First-principles data

| Crystal | Space group | System | Functional | Work function [eV] |
|---|---|---|---|---|
| Fe3PtNi2 | Pmma | (100) surface, 3.6 Å film | BEEF-vdW | 4.9 |
| (010)-oriented Al4Ba3 surface | Immm | 12.7 Å film | HISS | 2.6 |
| (110)-oriented As3Sc2Ti surface | I4/mmm | 10.6 Å film | MVS | 4.0 |
| Ag4Zn2Ga5 | C2/m | (001) surface, 18.9 Å film | PBEsol | 4.6 |